First-principles data

| formula | case | theory | remark | result |
|---|---|---|---|---|
| a-SiO$_{2}$ surface with OH coverage of 4.1 nm⁻² | etch step (*O)2Si(OH)2 + H3PO4(g) → (*O)Si(OH)2(OPO(OH)2) + *OH (H3PO4 breaking the Si-O back bond; once the site has reacted with 1 H2O), Si site with initial Si-O bond lengths of 1.61, 1.63, 1.63 and 1.63 Å, cleavage of the 1.63 Å bond, 1.45 nm² surface cell | r²SCAN+rVV10 | one patch of a glass that a learned potential made; one site of one small amorphous model; the surface is metastable, as it has a lower form | highest occupied level of the slab relative to the vacuum level before reaction -8.05 eV; E$_{LUMO}$ − E$_{vac}$ of the slab before reaction -1.76 eV; change in outward dipole moment per cell from the initial surface to the transition state -0.22 e Å |
| amorphous Si3N4 with 4.3 F and 4.3 NH per nm² | etch step (*N)3SiF + HF(g) + HF(g) → (*N)2SiF2 + *NH + HF(g) (HF breaking the Si-N back bond, with a second HF as the proton's relay), at the Si that starts bonded to F at 1.58, N at 1.73, N at 1.77 and N at 1.80 Å, whose 1.80 Å bond breaks, 1.16 nm² cell | r²SCAN+rVV10 | its edge-sharing tetrahedra may be unusually reactive; one patch of a glass that a learned potential made; one site of one small amorphous model; the surface is metastable, as it has a lower form | top of the slab's occupied states relative to vacuum at the end of the step, with any evolved gas removed -6.29 eV; slab LUMO energy vs. vacuum after reaction, with any gas-phase product removed -2.10 eV; Δμ per cell along the outward normal (final minus initial surface, any gaseous product removed) -0.02 e Å |
| Ge(100)-(2×1), with one H on each dimer atom | etch step (*Ge)2(*GeH)GeH + H2O(g) + H2O(g) → (*Ge)2(*GeH)Ge(OH) + H2(g) + H2O(g) (H2O replacing H, with a second H2O as the proton's relay), 1.28 nm² cell | r²SCAN+rVV10 | its k-points omit Γ, so the gap may be too wide | highest occupied level of the slab relative to the vacuum level before reaction -4.92 eV; E$_{LUMO}$ − E$_{vac}$ of the slab before reaction -3.54 eV; top of the slab's occupied states relative to vacuum at the end of the step, with any evolved gas removed -4.94 eV |
| amorphous MoO$_{3}$ with 4.1 OH/nm² (model of the native oxide on Mo) | inhibitor layer of aniline (bound by aniline + OH* → C6H6N* + H2O), surface cell area 1.46 nm², 0.7 molecules nm⁻² | r²SCAN+rVV10 | one patch of a glass that a learned potential made; this layer may not form | vacuum-aligned highest occupied level of the slab -6.13 eV; LUMO energy of the slab relative to the vacuum level -5.31 eV |
| AlN(0001) with OH and H$_{2}$O coadsorbed on first-layer Al at fractional coverages of 0.75 and 0.25, respectively | etch step *Al + *OH + HF(g) + NH3(g) → *Al-F + H2O(g) + NH3(g) (HF turning OH into H2O, with NH3 as the proton's relay), cell area 1.00 nm² | r²SCAN+rVV10 | one edge is a state of the slab's back; other bonds change too; the polar slab has an unscreened field; the surface is metastable, as it has a lower form | top of the slab's occupied states relative to vacuum at the end of the step, with any evolved gas removed -6.78 eV; slab LUMO energy vs. vacuum after reaction, with any gas-phase product removed -3.52 eV |
| Si(100)-(2×1), with one F on each dimer atom | etch step (*Si)2(*SiF)Si• + CH3Cl(g) → (*Si)2(*SiF)SiCl + CH3(g) (the dangling bond taking Cl from CH3Cl), 1.18 nm² cell | r²SCAN+rVV10 | its k-points omit Γ, so the gap may be too wide | highest occupied level of the slab relative to the vacuum level before reaction -6.46 eV; E$_{LUMO}$ − E$_{vac}$ of the slab before reaction -5.38 eV; top of the slab's occupied states relative to vacuum at the end of the step, with any evolved gas removed -6.68 eV |
| clean anatase TiO$_{2}$(101) surface | etch step COF2(g) → COF (on 1 O and 1 Ti) + F (on 1 Ti) (COF2 breaking its C-F bond), cell area 1.16 nm² | r²SCAN+rVV10 | - | highest occupied level of the slab relative to the vacuum level before reaction -7.85 eV; E$_{LUMO}$ − E$_{vac}$ of the slab before reaction -4.97 eV; shift in the cell's outward dipole moment in the adsorbed-product state, referenced to the surface before the step -0.25 e Å |
| bare monoclinic ZrO2(-111) | etch step COF2(g) → COF (on 1 O and 1 Zr) + F (on 1 Zr) (COF2 breaking its C-F bond), 1.33 nm² cell | r²SCAN+rVV10 | - | highest occupied level of the slab relative to the vacuum level before reaction -6.88 eV; E$_{LUMO}$ − E$_{vac}$ of the slab before reaction -2.72 eV; shift in the cell's outward dipole moment in the adsorbed-product state, referenced to the surface before the step -0.38 e Å |
| OH-covered Cu$_{2}$O(100) (5.6 bridging OH per nm²), a model for native Cu oxide | surface cell area 1.43 nm² | HSE06-D3(BJ)//r²SCAN+rVV10 | - | vacuum-aligned highest occupied level of the slab -4.90 eV; LUMO energy of the slab relative to the vacuum level -2.50 eV |
| bare surface of amorphous Al$_{2}$O$_{3}$ | reaction HfCl4 → HfCl3* + Cl* (dissociative adsorption), cell area 1.11 nm² | r²SCAN+rVV10 | one patch of a glass that a learned potential made | highest occupied level of the slab relative to the vacuum level before the reaction -7.20 eV; vacuum-referenced LUMO level of the slab prior to the reaction -2.90 eV; change in outward dipole moment per cell from the initial surface to the transition state -0.22 e Å |
| bare MgO(100) | 1.41 nm² cell | r²SCAN+rVV10 | - | highest occupied energy level of the slab with respect to vacuum -5.45 eV; CBM of the slab vs. vacuum -1.36 eV |
| a-Ta$_{2}$O$_{5}$ with a surface OH coverage of 4.7 per nm² | inhibitor layer of aniline (bound by aniline + OH* → C6H6N* + H2O), surface cell area 1.27 nm², 0.8 molecules nm⁻² | r²SCAN+rVV10 | one patch of a glass that a learned potential made; the slab has a lower form | vacuum-aligned highest occupied level of the slab -5.14 eV; LUMO energy of the slab relative to the vacuum level -3.16 eV |
| a-HfO$_{2}$ with a surface OH coverage of 6.7 per nm² | inhibitor layer of butanethiol (bound by BuSH + OH* → C4H9S* + H2O), surface cell area 1.19 nm², 0.8 molecules nm⁻² | r²SCAN+rVV10 | one patch of a glass that a learned potential made | vacuum-aligned highest occupied level of the slab -5.55 eV; LUMO energy of the slab relative to the vacuum level -1.68 eV |
| 4H-SiC(0001) with a single hydrogen atom chemisorbed on each first-layer Si atom | etch step (*C)3SiH + HCl(g) → (*C)3SiCl + H2(g) (HCl replacing H), cell area 0.98 nm² | r²SCAN+rVV10 | on the hexagonally stacked one of this polytype's two terraces | highest occupied level of the slab relative to the vacuum level before reaction -6.13 eV; E$_{LUMO}$ − E$_{vac}$ of the slab before reaction -3.29 eV; change in outward dipole moment per cell from the initial surface to the transition state -0.26 e Å |
| clean Si(001)-2×1, with its top layer of Sb | reaction Sn (adatom) + Sb (top layer) → Sn (top layer) + Sb (adatom) (incorporation of an adatom), 2.36 nm² cell | r²SCAN+rVV10 | includes a rearrangement of the surface; its k-points omit Γ, so the gap may be too wide | highest occupied level of the slab (with Sn as an adatom, relative to vacuum) -5.12 eV; lowest unoccupied level of the slab (with Sn as an adatom, relative to vacuum) -4.13 eV; highest occupied level of the slab (with Sn in the top layer, and the Sb atom that it displaced as an adatom nearby, relative to vacuum) -5.19 eV; lowest unoccupied level of the slab (with Sn in the top layer, and the Sb atom that it displaced as an adatom nearby, relative to vacuum) -4.32 eV |
| hydroxylated wurtzite ZnO(0001) with 5.6 nm⁻² bridging OH, dosed to an adsorbed HCl coverage of 1.8 nm⁻² | 1.08 nm² supercell | HSE06//r²SCAN+rVV10 | a rebuilt layer, which a real surface needn't reach; the polar slab has an unscreened field | highest occupied energy level of the slab with respect to vacuum -6.57 eV; CBM of the slab vs. vacuum -3.60 eV |
| hydroxylated β-Ga2O3(010), with 5.8 terminal OH and 5.8 bridging OH per nm² | etch step *Ga + *OH + HF(g) → *Ga-F + H2O(g) (HF turning OH into H2O), cell area 1.37 nm² | r²SCAN+rVV10 | - | highest occupied level of the slab relative to the vacuum level before reaction -6.92 eV; E$_{LUMO}$ − E$_{vac}$ of the slab before reaction -3.52 eV; change in outward dipole moment per cell from the initial surface to the transition state -0.19 e Å |